Q: What does PBEsol give for randomly located carbon interstitial defects (C_i) in wolfram (No. 229) (3.0 per 100 lattice sites)?
A: The RMS atomic displacement from lattice sites is 0.11 Å, the largest principal strain against the perfect crystal at equal volume (in any cell, uncertain by up to 2 points) is 0.7 % and the average number of tungsten atoms coordinating an interstitial is 6.

Task: estimate the HSE06 (partly with r²SCAN force constants) + T-matrix and Boltzmann transport result for a substitutional Sb impurity at the P site (Sb_P) in c-boron monophosphide (neutral, 1e20 defects/cm³) (remark: the same calculation in r2SCAN missed its lab check).
Answer: kL (T = 300 K, boundary scattering length 20 nm) 28.2 W/mK, kL (T = 300 K, boundary scattering length 100 nm) 62.8 W/mK and kL (T = 300 K, boundary scattering length 1000 nm) 100 W/mK

Q: What does r2SCAN give for a stack of monoclinic HfO2(001) between TaC(001) electrodes (interface 1) (remark: one small model of the interface; the same calculation in HSE06 failed its lab check on electron barriers)?
A: The valence band offset between the electrode Fermi level and the oxide VBM is 4.01 eV.

Q: What does B3LYP-D4/C-PCM give for the second transition state in the aqueous cleavage of the Si-O bond of Si(OSiH3)2Cl-OSiH3 (a cluster model of SiO2) by OH⁻ (3 further explicit waters, etchant at 1 mol/L, associative path; at this point: Si-O breaks and H transfer)?
A: The length of the Si–O bond to the leaving group is 2.401 Å and the imag. freq. (abs. value) is 167 cm⁻¹.

Task: estimate the r2SCAN result for an O atom (bonded to 2 In and 3 Zn; to 2 In and 2 Zn without the defect; 2.77 Å from the defect) at an O vacancy (charge 0; the missing O was bonded to 1 In, 1 Ga and 2 Zn; nearest metals Zn at 1.4 Å, Zn at 1.7 Å, In at 2.3 Å, Ga at 2.7 Å and Ga at 3.1 Å) in amorphous InGaZnO4 (cooled at 3 K/ps) (remark: not checked against measurements; a learned potential made the glass; includes a lasting rearrangement of the glass; with the core hole its sign may differ).
Answer: O 1s XPS binding energy shift (initial-state approximation) referenced to the mean of all O sites in the defect-free film -0.22 eV and O 1s binding energy shift in the initial-state approximation, relative to the same atom without the defect -0.10 eV

Q: What does B2GP-PLYP-D3(BJ)//ωB97X-D3(BJ) give for the gas-phase dissociation Si(iPr)F2 → Si(iPr)F + F (remark: not checked against measurements)?
A: The bond dissociation energy at 0 K is 5.25 eV.

Task: estimate the rev-vdW-DF2 result for CH2C(O)CHC(C)O(a) → CHC(O)CHC(C)O(a) + H(a) on the Rh(211) facet (remark: this method missed its lab check).
Answer: ETS − EIS, with the adsorbed reactant as initial state 0.86 eV

Q: What does HSE06 on r²SCAN geometries give for an In atom (neighbours O at 2.03, 2.05, 2.10 and 2.10 Å; nearest metal Zn at 3.08 Å; 2.24 Å from the defect) at an O vacancy (charge +1; the missing O was bonded to 3 In; nearest metals In at 2.1 Å, In at 2.2 Å, In at 2.3 Å, Ga at 3.0 Å and Ga at 3.4 Å) in amorphous 3:2:1 indium-gallium-zinc oxide (remark: not checked against measurements; a learned potential made the glass; it may ionize in a larger cell; this method's Ga and In couplings were 30 to 70% too small in two measured radicals; the isotropic part lacks core polarization; this form is never the stable one in HSE06)?
A: The isotropic ¹¹⁵In HFCC is 292 MHz, the A_min(¹¹⁵In) (hyperfine principal value of smallest magnitude) is 276 MHz, the ¹¹⁵In hyperfine interaction along the principal axis of second-strongest coupling is 278 MHz and the ¹¹⁵In hyperfine interaction along the principal axis of strongest coupling is 323 MHz.

Q: What does ωB97M-V//ωB97X-D3(BJ) give for the gas-phase dissociative electron attachment e⁻ + Sn(iPr)(NMe2) → Sn(NMe2)⁻ + iPr (remark: not checked against measurements)?
A: The thermodynamic energy threshold E_thr at 0 K is 1.44 eV.

Q: What does rev-vdW-DF2 give for Rh(CH3C(O)CC(CH3)O)(CO)2* → Rh(CO)2* + CH3C(O)CC(CH3)O* on the Al/Rh-terminated RhAl(110) surface?
A: The breaking Rh-C bond distance at the TS is 2.31 Å, the absolute value of the transition-state imaginary frequency, frozen slab is 27 cm⁻¹, the net Bader charge on the adsorbate in the activated complex is -1.90 e and the change in forward activation energy on including zero-point energy is 0.00 eV.

Q: What does PBEsol ΔSCF on r²SCAN+rVV10 geometries give for a C atom (bonded to 2 H, and to 2 Si of the surface) of intact adsorbed CH2 on bare Si(100), with buckled dimers (p(2×2)) (coverage 0.85 per nm²) (remark: not checked against measurements)?
A: The carbon 1s core-electron binding energy shift (ΔCEBE) from C bonded to 4 H in gaseous CH4 is -2.19 eV.

Q: What does RPBE give for a single Co adatom on a single pseudomorphic layer of Ni on Ru(0001) (remark: not checked against measurements; it's partly embedded in the top layer; the added element's arrangement is assumed)?
A: The lowest hopping diffusion barrier is 0.151 eV and the energy barrier for the exchange mechanism with a surface atom is 0.489 eV.

Q: What does r2SCAN give for an O vacancy near the interface of amorphous HfO2 on amorphous In3GaZn2O8 (0.1 Å into the amorphous HfO2 from interface 1, total charge 0, reaction: the O vacancy + H2 → 2 H on its cations) (remark: one path at one site in one model; only H's modes are counted; not checked against measurements)?
A: The ZPE correction to the forward barrier (H) is -0.174 eV, the ZPE(TS) − ZPE(initial state), D isotope is -0.123 eV, the ΔE_ZPE,rev (H) is -0.105 eV, the ΔZPE of the reverse barrier with deuterium is -0.074 eV, the reaction ZPE change, products minus reactants, with ¹H is -0.069 eV and the zero-point vibrational energy (ZPVE) correction to the energy of reaction, deuterium case is -0.049 eV.

Q: What does r²SCAN+rVV10 give for Hf0.5Zr0.5O2:Gd (Pca2₁, 6.25% cation-site substitution, 1.56% of O sites vacant for charge balance) (stress-free, one quasi-random Hf15Zr15Gd2O63 cell)?
A: The mean strain-clamped static permittivity, electronic plus ionic is 23.1, the κ along the long axis a (static, fixed strain) is 20.0, the low-frequency dielectric constant along [010], clamped cell is 24.3 and the static relative permittivity εr along the polar c-axis at constant strain is 24.9.

Q: What does r²SCAN+rVV10 give for MoCl5/a-Si3N4 (4.3 NH2 nm⁻², 4.3 NH nm⁻²) (coverage 0.86 per nm², intact) (remark: one small patch, and a learned potential made the glass; the surface is metastable, as it has a lower form)?
A: The surface preparation energy (distortion to the adsorption geometry) is 0.67 eV, the adsorbate strain energy (distortion/interaction analysis) is 0.77 eV, the interaction term of the adsorption energy, with adsorbate and surface in their deformed geometries is -3.05 eV, the nonlocal dispersion contribution to the adsorption energy is -0.55 eV, the ΔE_ZPE on adsorption is 0.02 eV and the highest harmonic wavenumber of the adsorbate is 383 cm⁻¹.

Task: estimate the transition-state theory on r²SCAN+rVV10 result for the reaction Si-O + HCl → Si-Cl + H-O of one molecule with one Si-O bond in a-SiO2 with OH:Si = 1:6 (Si36O75H6 cell) (at one 1.6 Å bond picked as typical, with the attacked Si bonded to 4 O, and the leaving O to 2 Si at an angle of 150° to the bond) (remark: not checked against measurements; the glass is a bond-switching model; may be several orders of magnitude too high; no tunnelling or back reaction).
Answer: log10 of the first-order rate constant in s⁻¹ at 25 °C for a molecule adjacent to the bond -24.6 and log₁₀ k_eff (effective rate per bond in s⁻¹, equilibrium with 1 bar gas, 25 °C) -24.9

Q: What does B2GP-PLYP-D3(BJ)//ωB97X-D3(BJ) give for the gas-phase DEA reaction IrOF4 + e⁻ → IrF4⁻ + O (remark: not checked against measurements)?
A: The thermodynamic energy threshold E_thr at 0 K is -1.23 eV.

Task: estimate the PBE0-D3(BJ) result for the gas-phase reaction Hf(OH)(OMe)3 → Hf(OH)(OMe)2 + OMe.
Answer: Hf-O bond length to the leaving ligand in the reactant 1.913 Å, summed Wiberg-Mayer bond order to the departing ligand 0.97, relaxed force constant (1/compliance constant) of the scissile bond 408 N/m, q_Bader(LG), reactant (LG = leaving group) -0.67 e and De to unrelaxed fragments 505 kJ/mol

Task: estimate the HSE06 (partly with r²SCAN force constants) + T-matrix and Boltzmann transport result for interstitial As in bixbyite In2O3 (Ia-3) (charge +3, no free-carrier scattering, 1e20 defects/cm³, 300 K, relaxation-time approximation) (remark: the same calculation in r2SCAN missed its lab check on dopants that give free carriers; the defect's scattering is probably a little low; rough, as an atom is too loosely held to be harmonic).
Answer: phonon frequency f_50 at 50% of the accumulated κph 1.8 THz and phonon mean free path at 50% cumulative thermal conductivity 23 nm

Q: What does HSE06-D3(BJ)//r²SCAN+rVV10 give for the etch step (*O)SiF3 + HCl(g) → *OH + SiClF3(g) (HCl breaking the last Si-O back bond; once the site has reacted with 1 HF) on α-quartz SiO2(0001) slab terminated with 9.7 fluorine atoms per nm² (1.44 nm² cell) (remark: not checked against measurements)?
A: The adsorption energy E_ads before reaction (negative = exothermic) is -0.21 eV, the ΔE_rxn with reactants and products at infinite separation is 0.38 eV, the E(adsorbed products) − E(separated reactants) is -0.04 eV and the desorption energy E_des of the volatile product is 0.43 eV.

Task: estimate the B2GP-PLYP-D3(BJ)//ωB97X-D3(BJ) result for gaseous NBr2⁺ (singlet, cation of: nitrogen dibromide).
Answer: ΔE(singlet → triplet) excluding zero-point energy 0.41 eV

Task: estimate the harmonic transition-state theory on r²SCAN+rVV10//rev-vdW-DF2 result for the reaction SiCl2OH* → SiCl2* + OH* on Mo/Si-terminated tetragonal MoSi2(110) (remark: the same calculation in rev-vdW-DF2 missed its lab check on barriers).
Answer: 200 °C forward rate constant, log10(k/s⁻¹) 5.9, 300 °C forward rate constant, log10(k/s⁻¹) 7.0, 400 °C forward rate constant, log10(k/s⁻¹) 7.8 and 300 °C reverse rate constant per site at unit coverages, log10(k/s⁻¹) 11.5

Task: estimate the PBEsol (partly with r²SCAN force constants) + T-matrix result for an interstitial O atom (O_i) in w-aluminium nitride (charge +1, 1 unpaired electron) (remark: not checked against measurements; the defect's scattering is probably a little low; a weak resonance can come from the cell's size; leaves out scattering by the defect's spin or reorientation).
Answer: resonance frequency for phonon scattering 4.8 THz

Task: estimate the rev-vdW-DF2 result for cyclo[C(CH2CH3)(Si)CHCHCHCH]* on Ni/Si-terminated NiSi(111) (remark: this method missed its lab check).
Answer: formation energy w.r.t. CH4(g) + SiH4(g) + H2(g) 5.26 eV